MoWPt4Si6 (space group Pm), -3% biaxial strain in the (001) plane, other dimensions held by DFT (PBEsol) => electronic DOS in a window of about ±0.4 eV centered on the Fermi energy 0.200 states/eV per atom, energy difference ΔE with respect to the unstrained lattice 46.33 meV atom⁻¹, ⟨σ_∥⟩ (tension positive) -18.18 GPa
Zr4Ta4TeSe3 (space group I4mm, tetragonal) by r2SCAN+rVV10+SOC => electronic DOS in a window of about ±0.4 eV centered on the Fermi energy 0.577 states/eV per atom
MgCu7S5Se3 (space group P3m1, trigonal) by HSE06 hybrid DFT => electronic DOS in a window of about ±0.4 eV centered on the Fermi energy 0.604 states/eV per atom
Cu2Ni2TeO6 (space group C2/m) by HSE06 hybrid DFT => electronic DOS in a window of about ±0.4 eV centered on the Fermi energy 0.099 states/eV per atom, spin polarization near the Fermi level 63.34 %, largest local magnetic moment (spin contribution) 1.703 μ_B
MgAg2TeSe4 (space group P2/m) by HSE06 hybrid DFT => electronic DOS in a window of about ±0.4 eV centered on the Fermi energy 0.134 states/eV per atom
Ti5W3CN3 (space group Imm2, orthorhombic), at 4 GPa by r2SCAN meta-GGA => electronic DOS in a window of about ±0.4 eV centered on the Fermi energy 0.574 states/eV per atom
ordered Zr0.25Ti0.75Te2 (space group R-3m, rhombohedral) by rVV10 (remark: doubtful) => electronic DOS in a window of about ±0.4 eV centered on the Fermi energy 0.516 states/eV per atom
tin silicide Sn4Si3 (space group R3m, rhombohedral), +2% biaxial strain in the (0001) plane by DFT-LDA => electronic DOS in a window of about ±0.4 eV centered on the Fermi energy 0.089 states/eV per atom
Zr5Al4 (space group P63/mcm) by DFT (PBEsol) => electronic DOS in a window of about ±0.4 eV centered on the Fermi energy 0.849 states/eV per atom
intermetallic Au3AgIn3Sn2 (space group C2221, orthorhombic) by BLYP => electronic DOS in a window of about ±0.4 eV centered on the Fermi energy 0.376 states/eV per atom
intermetallic Co10NiPtAl4 (space group Imm2, orthorhombic), -4.5% uniaxial strain along [100], other dimensions held by DFT (PBEsol) => electronic DOS in a window of about ±0.4 eV centered on the Fermi energy 1.188 states/eV per atom, spin polarization near the Fermi level -55.81 %, largest local magnetic moment (spin contribution) 1.323 μ_B, σ (uniaxial, tension positive) -17.90 GPa
Mg2Si (space group Pnma), -0.8% uniaxial strain along [001] by DFT (PBEsol) => electronic DOS in a window of about ±0.4 eV centered on the Fermi energy 0.221 states/eV per atom, energy difference ΔE with respect to the unstrained lattice 0.358 meV atom⁻¹, σ (uniaxial, tension positive) -0.886 GPa
monoclinic Cr5Te8 (space group C2/m) by LAK => electronic DOS in a window of about ±0.4 eV centered on the Fermi energy 0.307 states/eV per atom, spin polarization near the Fermi level 50.58 %, largest local magnetic moment (spin contribution) 3.378 μ_B
NbAl2Co (space group I4/mmm), spins alternating (001) planes by rMS-RPBEl => electronic DOS in a window of about ±0.4 eV centered on the Fermi energy 0.802 states/eV per atom, largest local magnetic moment (spin contribution) 1.702 μ_B
Sr2Mg2ZnAu3Ga4 (space group Cm) by DFT-LDA (remark: doubtful) => electronic DOS in a window of about ±0.4 eV centered on the Fermi energy 0.357 states/eV per atom
TiNbRh6Pb4 (space group Cmmm) by DFT (PBEsol) => electronic DOS in a window of about ±0.4 eV centered on the Fermi energy 0.739 states/eV per atom, Voigt–Reuss–Hill shear modulus 32.53 GPa, isotropic Young's modulus in the Voigt–Reuss–Hill (VRH) scheme 91.20 GPa, Voigt-Reuss-Hill Poisson ratio ν_VRH 0.402, longitudinal sound speed in the polycrystalline material 3.944 km/s, transverse acoustic velocity v_T in polycrystalline form 1.598 km/s
barium tantalum titanium oxide Ba3TaTi2O9 (space group P-3m1, trigonal) by DFT-LDA => electronic DOS in a window of about ±0.4 eV centered on the Fermi energy 0.213 states/eV per atom
vanadium platinum nickel silicide VPt4Ni3Si4 (space group Pm, monoclinic) by r2SCAN meta-GGA => electronic DOS in a window of about ±0.4 eV centered on the Fermi energy 0.539 states/eV per atom
intermetallic Ni8In (space group I4/mmm, tetragonal), spins ferromagnetic by MS-B86bl => electronic DOS in a window of about ±0.4 eV centered on the Fermi energy 1.113 states/eV per atom, spin polarization near the Fermi level -60.98 %, largest local magnetic moment (spin contribution) 0.600 μ_B
Zn2SbTi3O8 (space group R-3m, rhombohedral), +2% biaxial strain in the (10-10) plane, other dimensions held by HSE06 hybrid DFT => electronic DOS in a window of about ±0.4 eV centered on the Fermi energy 0.231 states/eV per atom
titanium tin niobium sulfide TiSn2NbS8 (space group P3m1, trigonal) by optB88-vdW => electronic DOS in a window of about ±0.4 eV centered on the Fermi energy 0.303 states/eV per atom
La3GeS2 (space group C2/m), C2/m order by mTASK => electronic DOS in a window of about ±0.4 eV centered on the Fermi energy 0.287 states/eV per atom
intermetallic PuAl2 (space group Cmmm, orthorhombic) by r2SCAN meta-GGA => electronic DOS in a window of about ±0.4 eV centered on the Fermi energy 0.951 states/eV per atom, largest local magnetic moment (spin contribution) 5.152 μ_B
TiVO4 (space group Pmn21) by DFT (PBEsol) => electronic DOS in a window of about ±0.4 eV centered on the Fermi energy 0.309 states/eV per atom, spin polarization near the Fermi level 90.65 %, Voigt–Reuss–Hill shear modulus 57.62 GPa, isotropic Young's modulus in the Voigt–Reuss–Hill (VRH) scheme 142.4 GPa, largest local magnetic moment (spin contribution) 0.836 μ_B, Voigt-Reuss-Hill Poisson ratio ν_VRH 0.235